Computed values

bare TiN(100), reaction [C4H7O]* + Ru(tmm)(CO)3 → [C4H7O]Ru(tmm)(CO)2* + CO (Ru(tmm)(CO)3 = tricarbonyl(trimethylenemethane)ruthenium) at a full inhibitor layer of butanal (bound by butanal → C4H7O* + ½ H2; 5.6 per nm²), 1.78 nm² cell by r2SCAN+rVV10 (remark: an unconfirmed saddle) → d<sub>TS</sub>(Ru–O), reacting atoms 2.63 Å, d<sub>TS</sub>(Ru–C), reacting atoms 2.58 Å
amorphous HfO<sub>2</sub> film surface with an areal OH density of 6.7/nm², reaction [C5H7O2]* + Ru(tmm)(CO)3 → [C5H7O2]Ru(tmm)(CO)2* + CO (Ru(tmm)(CO)3 = tricarbonyl(trimethylenemethane)ruthenium) at a full inhibitor layer of acetylacetone (enol) (bound by Hacac + OH* → C5H7O2* + H2O; 3.3 per nm²), less one molecule per cell,, 1.19 nm² surface unit cell by r2SCAN+rVV10 (remark: an unconfirmed saddle; one patch of a glass that a learned potential made) → d<sub>TS</sub>(Ru–O), reacting atoms 2.65 Å, d<sub>TS</sub>(Ru–C), reacting atoms 2.71 Å